At the r2SCAN with HSE06 band edges level, Zn_i in beta-MoSi2 (#180) (remark: an unsure finite-size correction; a lower state may be missing; this method missed its lab check) shows a (0/2+) CTL above the VBM of 0.46 eV and a (0/2+) CTL below the CBM of 0.08 eV.

According to DD-r2SCAN, Rh_Hf in monoclinic HfO2 (net spin 1 μB at charge -2 and 0 μB at charge -3, in a metastable form at charge -2) has a (3-/2-) CTL above the VBM of 4.78 eV and a (3-/2-) CTL below the CBM of 1.80 eV.